DFT results

compound	symmetry	method	remark	result
Sc2Co	I4/mcm	r²SCAN+rVV10	with most of the surface rearranged	equilibrium crystal shape (ECS) elongation 1.3; particle flatness (Wulff model) 1; weighted surface energy of the Wulff shape 1.35 J/m2; formation energy of a 5 nm nanoparticle 0.075 eV per atom
Mg3CdS4	P-43m	r²SCAN+rVV10	-	mass per unit volume 2.83 g/cm³; signed distance to the hull of all other phases (positive above) 43 meV/atom; cohesive energy 3.81 eV per atom